First-principles data

An O atom (bonded to 1 In and 1 Ga; to 1 In and 2 Ga without the defect; 2.62 Å from the defect) at an O vacancy (charge +2; the missing O was bonded to 2 In and 1 Ga; nearest metals In at 2.6 Å, In at 2.6 Å, Zn at 2.8 Å, In at 2.9 Å and Ga at 3.1 Å) in melt-quenched amorphous InGaZnO₄ (quench rate 270 K/ps) was studied in HSE06 on r2SCAN geometries (remark: such values missed their lab check; a learned potential made the glass), where its ¹⁷O quadrupolar coupling constant C_Q equals 4.92 MHz.

Within HSE06 on r2SCAN geometries, an O atom (bonded to 1 In, 1 Ga and 1 Zn; 2.72 Å from the defect) at an O vacancy holding two H (charge 0; as two H on metals; the missing O was bonded to 1 In, 1 Ga and 1 Zn; nearest metals Ga at 2.2 Å, Zn at 2.2 Å, In at 2.3 Å, Zn at 3.3 Å and Zn at 3.5 Å) in a-In–Ga–Zn–O with cation ratio In:Ga:Zn = 1:3:6 (remark: such values missed their lab check; a learned potential made the glass) is found to have a ¹⁷O quadrupolar coupling constant C_Q of 4.22 MHz.

An O atom (bonded to 1 In and 2 Ga at 1.88 to 2.16 Å) in amorphous In-Ga-Zn oxide (In:Ga:Zn = 2:2:1) (defect-free, quenched sample 8) was studied in r2SCAN meta-GGA (remark: such values missed their lab check; a learned potential made the glass), where its ¹⁷O quadrupolar coupling constant C_Q equals 4.86 MHz and its quadrupolar asymmetry equals 0.13.

Within r2SCAN meta-GGA, an O atom (bonded to 2 In and 1 Zn; 3.95 Å from the defect) at interstitial H (charge -1; as H on metal; nearest metals Ga at 1.5 Å, In at 2.3 Å, In at 2.9 Å, In at 3.1 Å and In at 3.3 Å) in a-In–Ga–Zn–O with cation ratio In:Ga:Zn = 2:1:1 (remark: such values missed their lab check; a learned potential made the glass; usually not the lowest form at this charge; includes a lasting rearrangement of the glass) is found to have a ¹⁷O quadrupolar coupling constant C_Q of -2.49 MHz and a quadrupolar asymmetry of 0.87.

Within HSE06 on r2SCAN geometries, an O atom (bonded to 1 Ga and 2 Zn; 3.51 Å from the defect) at interstitial H (charge +1; as a hydroxyl; nearest metals Ga at 2.4 Å, Zn at 2.5 Å, Zn at 2.6 Å, Zn at 3.1 Å and Ga at 3.2 Å) in a-In–Ga–Zn–O with cation ratio In:Ga:Zn = 5:1:3 (remark: such values missed their lab check; a learned potential made the glass; includes a lasting rearrangement of the glass) is found to have a ¹⁷O quadrupolar coupling constant C_Q of 3.47 MHz.

Within HSE06 on r2SCAN geometries, an O atom (bonded to 3 In; 2.81 Å from the defect) at interstitial H (charge -1; as H on metal; nearest metals In at 1.8 Å, In at 1.9 Å, Ga at 2.8 Å, Ga at 3.2 Å and In at 3.5 Å) in In-Ga-O in the amorphous phase (In:Ga at. ratio 3:1) (remark: such values missed their lab check; a learned potential made the glass; usually not the lowest form at this charge) is found to have a ¹⁷O quadrupolar coupling constant C_Q of 5.66 MHz.

Within HSE06 on r2SCAN geometries, an O atom (bonded to 1 In, 1 Ga and 2 Zn at 1.96 to 2.17 Å) in a-In–Ga–Zn–O with cation ratio In:Ga:Zn = 1:2:1 (pristine structure from quench run 1) (remark: such values missed their lab check; a learned potential made the glass) is found to have a ¹⁷O quadrupolar coupling constant C_Q of 3.76 MHz.

An O atom (bonded to 3 Ga; 2.77 Å from the defect) at an O vacancy holding one H (charge +1; as H on metal; the missing O was bonded to 1 In and 2 Ga; nearest metals Ga at 1.7 Å, In at 2.0 Å, Ga at 2.8 Å, Ga at 2.9 Å and Ga at 3.3 Å) in amorphous In-Ga-Zn oxide (In:Ga:Zn = 2:3:1) was studied in LAK on r2SCAN geometries (remark: such values missed their lab check; a learned potential made the glass), where its ¹⁷O quadrupolar coupling constant C_Q equals 4.90 MHz.

An O atom (bonded to 1 In, 1 Ga and 1 Zn; 2.67 Å from the defect) at an O vacancy (charge +2; the missing O was bonded to 2 In, 1 Ga and 1 Zn; nearest metals In at 2.0 Å, Zn at 2.3 Å, Ga at 2.3 Å, In at 2.7 Å and In at 3.4 Å) in a-In–Ga–Zn–O with cation ratio In:Ga:Zn = 4:2:3 was studied in r2SCAN meta-GGA (remark: such values missed their lab check; a learned potential made the glass; the structure isn't a minimum in HSE06), where its ¹⁷O quadrupolar coupling constant C_Q equals -4.27 MHz and its quadrupolar asymmetry equals 0.29.

Within HSE06 on r2SCAN geometries, an O atom (bonded to 1 In, 1 Ga and 2 Zn at 1.86 to 2.32 Å) in amorphous In-Ga-Zn oxide (In:Ga:Zn = 1:3:2) (defect-free, quenched sample 7) (remark: such values missed their lab check; a learned potential made the glass) is found to have a ¹⁷O quadrupolar coupling constant C_Q of -2.27 MHz.

Within LAK on r2SCAN geometries, an O atom (bonded to 2 In and 2 Zn; 3.33 Å from the defect) at interstitial H (charge -1; as a hydroxyl; nearest metals In at 2.7 Å, In at 2.8 Å, In at 2.9 Å, In at 3.0 Å and Zn at 3.1 Å) in amorphous In-Ga-Zn oxide (In:Ga:Zn = 3:1:1) (remark: such values missed their lab check; a learned potential made the glass; metals trap two of the electrons, and in HSE06 such forms are almost never as stable as charge +1; includes a lasting rearrangement of the glass) is found to have a ¹⁷O quadrupolar coupling constant C_Q of 2.14 MHz.

Within r2SCAN with semicore states, an O atom (bonded to 1 In and 3 Zn at 1.94 to 2.19 Å) in a-In–Ga–Zn–O with cation ratio In:Ga:Zn = 5:1:6 (pristine structure from quench run 2) (remark: such values missed their lab check; a learned potential made the glass) is found to have a ¹⁷O quadrupolar coupling constant C_Q of -1.47 MHz.

An O atom (bonded to 2 In and 1 Zn; to 2 In and 2 Zn without the defect; 2.47 Å from the defect) at interstitial H (charge +1; as a hydroxyl; nearest metals Zn at 2.5 Å, In at 2.5 Å, Zn at 2.7 Å, In at 2.8 Å and Ga at 3.5 Å) in a-In–Ga–Zn–O with cation ratio In:Ga:Zn = 3:1:2 was studied in r2SCAN meta-GGA (remark: such values missed their lab check; a learned potential made the glass; includes a lasting rearrangement of the glass), where its ¹⁷O quadrupolar coupling constant C_Q equals 5.83 MHz and its quadrupolar asymmetry equals 0.08.

Within r2SCAN with semicore states, an O atom (bonded to 3 In and 1 Zn at 1.91 to 2.25 Å) in amorphous In-Ga-Zn oxide (In:Ga:Zn = 1:1:2) (defect-free, quenched sample 5) (remark: such values missed their lab check; a learned potential made the glass) is found to have a ¹⁷O quadrupolar coupling constant C_Q of -0.81 MHz.